With r2SCAN ΔSCF, we obtain for an In atom (with a share of the trapped electrons; neighbours O at 2.20, 2.21, 2.22, 2.30 and 2.45 Å; nearest metal Ga at 2.71 Å; 1.98 Å from the defect) at an O vacancy (charge 0; the missing O was bonded to 1 In, 1 Ga and 2 Zn; nearest metals Ga at 1.5 Å, In at 2.0 Å, Zn at 2.1 Å, Zn at 2.8 Å and Zn at 2.9 Å) in amorphous multicomponent oxide with In, Ga and Zn cations in a mole ratio of 5:1:6 (remark: not checked against measurements; a learned potential made the glass) a ΔBE(In 3d) relative to the In mean in the defect-free film of -0.25 eV. With r2SCAN+rVV10, we obtain for the 180° domain boundary on (11-20) in wurtzite AlN (the armchair inversion boundary, at +1% biaxial strain across the polar axis) (remark: not checked against measurements) a DW energy of 283.7 mJ/m², a ΔE‡ for a one-step displacement of the whole domain wall, per wall area of 275.4 mJ/m², a critical field for barrierless motion of the entire domain wall at 0 K of 25 MV/cm and a polarization difference across the domain wall of 260.3 μC/cm². Calculations on the band of the bend of OH bonded to Si (the highest in wavenumber of 4 such; one mode per cell) at the reacting site before the step O-H* + HfCl4 → O-HfCl3* + HCl on a-SiO2 terminated by OH at an areal density of 4.1 nm⁻² (1.5 nm² cell) with r2SCAN+rVV10 (remark: such values missed their lab check in r2SCAN+rVV10; one small patch, and a learned potential made the glass) yield a band position (harmonic approximation) of 1078 cm^-1. Calculations on Sn adsorbed on free-standing single-layer GaS with r2SCAN+rVV10+SOC (remark: such values missed their lab check) yield a trap level E_t − E_v (+/2+) of 0.03 eV, a trap depth E_c − E_t (+/2+) of 2.78 eV, a vacuum-referenced (+2/+1) charge transition level of -6.47 eV, a trap level E_t − E_v (0/+) of 1.56 eV, a donor ionization energy (0/+) of 1.24 eV and a vacuum-referenced (+1/0) charge transition level of -4.93 eV. Calculations on the elementary step RuCl2(CO)2* + * → RuCl(CO)2* + Cl* on Ru(0001) with harmonic transition-state theory on r2SCAN+rVV10//rev-vdW-DF2 (remark: the same calculation in rev-vdW-DF2 missed its lab check on barriers) yield a log10(k_1/s⁻¹), forward step, T = 200 °C of 11.7, a log10(k_1/s⁻¹), forward step, T = 300 °C of 11.9, a log10(k_1/s⁻¹), forward step, T = 400 °C of 12.0 and a log10 k_b (s⁻¹ per site, unit coverages) at 300 °C of 11.7. Calculations on dissociative electron attachment to gas-phase Fe(C4H6)(CO)3 producing Fe(C4H6)(CO)2⁻ and CO (ligand: butadiene) with r2SCAN-D4//ωB97X-D3(BJ) (remark: not checked against measurements; the double hybrid and the other functionals disagree) yield a reaction threshold energy from thermochemistry at 0 K of 0.23 eV. Calculations on Ag migration by the vacancy mechanism in NiSi (Pnma) (on Ni's site, paired with a vacancy of Ni, axes b < a < c) with RPBE on r2SCAN geometries (remark: not checked against measurements) yield a solute–vacancy binding enthalpy at 0 K (positive when the pair is bound) of 0.20 eV. Calculations on one Cu atom on a perfect, vacancy-free 1H-NbS2 ML sheet (freestanding) (where it lands, in a periodic sheet of 48 atoms) with rev-vdW-DF2 yield a work function on the side with the atom of 5.86 eV.